Computed values

When half-Heusler TaFeSb in F-43m is calculated with r2SCAN, the volumetric mass density is 11.51 g/cm^3, the energy relative to competing phases is -55 meV/atom and the atomisation energy per atom is 5.24 eV per atom.